Task: estimate the hybrid DFT (HSE06) result for an O vacancy with added 2 H near the interface of SiO2 on the polar faces of 4H-SiC (0.9 Å into the amorphous SiO2 from interface 1, the Si face, (0001), of 4H-SiC against SiO2) (remark: one site in one model; a metastable level; the passivant doesn't stay bonded at the defect; this method missed its lab check).
Answer: Et − Ev (+4/+3), 4H-SiC 0.43 eV and Et − Ev (+2/+1), 4H-SiC 2.38 eV